Calculated properties

Calculations on Y3InGa3AlN8 (space group #6) with DFT (LDA) yield an energy of mixing from In4Ga3AlN8 and Y4Ga3AlN8 in the Pm structure of -0.093 meV/atom.
With hybrid DFT (HSE06), we obtain for YIn3Ga3AlN8 (space group Pm) (remark: doubtful: it includes the strain energy of another functional's geometry) an energy of mixing from In4Ga3AlN8 and Y4Ga3AlN8 in the Pm structure of 7.786 meV/atom.